{"compound": "Ba2N2F", "space_group": "C2/c, #15", "method": "DFT-PBEsol", "remark": "without LO-TO splitting", "ω_max(Γ) [1/cm]": 1333}
{"compound": "LiAuC2", "space_group": "P-6m2, #187", "method": "PET-OMAD-S (machine-learned potential)", "atomic volume [Å³ per atom]": 16}
{"compound": "NbW2Mo3", "space_group": "Cmmm", "system": "neutral Mo-on-W antisite, 36-atom cell", "method": "DFT (r2SCAN)", "average outward relaxation of the first-neighbor shell around the defect [Å]": -0.003, "displacement d_max of the most displaced host atom [Å]": 0.008}
{"compound": "ordered HfZr0.5Ti0.5N(010)", "space_group": "Amm2, #38", "system": "3.7 Å film", "method": "r2SCAN+SOC", "remark": "doubtful: it includes the strain energy of another functional's geometry", "surface energy σ [J/m²]": 2.4}
{"compound": "ErSeI", "space_group": "Pmmn, #59", "system": "2D sheet, 1 layer", "method": "HSE06+D3(BJ)", "remark": "not the ground state", "magnetic moment [μB/atom]": 1.0}
{"compound": "Ag4CuAl3(110)", "space_group": "P2/m, #10", "system": "9.8 Å film", "method": "DFT-PBEsol", "average DOS within approximately ±0.2 eV of the Fermi level [states/eV per atom]": 0.294}
{"compound": "CdCoC2O6", "space_group": "R-3, #148", "system": "neutral carbon on the cadmium site (C_Cd), 40-atom cell", "method": "DFT-PBEsol", "remark": "doubtful", "calculated maximum gap around the Fermi energy [eV]": 0.777}
{"compound": "Zr2Co2Au(100)", "space_group": "P4/mbm, #127", "system": "3.4 Å film", "method": "DFT-PBEsol", "surface energy σ [J/m²]": 2.1}
{"compound": "PdZrWSe6", "system": "substitutional antimony on the selenium site (Sb_Se) (site 4 of 6) in a sheet, 1 in 18", "method": "PET-OMat-S (machine-learned potential)", "energy of substitution [eV]": 0.7}
{"compound": "cotunnite-type MnF2", "space_group": "Pnma", "method": "r2SCAN+rVV10", "remark": "not the ground state", "largest local magnetic moment (spin contribution) [Bohr magnetons]": 4.480, "experiment": "MnF2 (rutile, P42/mnm): ordered moment = 4.98 μB (for Mn, extrapolated to 0 K)"}
{"compound": "ordered Hf0.5Zr0.5Ge", "space_group": "R-3m, #166", "method": "SCAN+rVV10", "average DOS within approximately ±0.4 eV of the Fermi level [states/eV per atom]": 0.258}
{"compound": "BiTeO4", "space_group": "P1, #1", "system": "substitutional antimony on the tellurium site (Sb_Te) (3-fold site), 1 in 8", "method": "OFR2", "remark": "doubtful: it includes the strain energy of another functional's geometry", "energy of substitution [eV]": 0.2}